First-principles data

When MnFe5Al4 (space group P4/mmm, no. 123) is calculated with SevenNet-l3i5 (machine-learned potential), the bulk modulus B0 is 177 GPa.